Computed values

DFT-r2SCAN predicts that La4RuAu (C2/c, monoclinic) has a net magnetic moment μ of 0.05 Bohr magnetons per atom.
DFT-r2SCAN gives La8ScIn2 (Immm) a net magnetic moment μ of 0.00 Bohr magnetons per atom.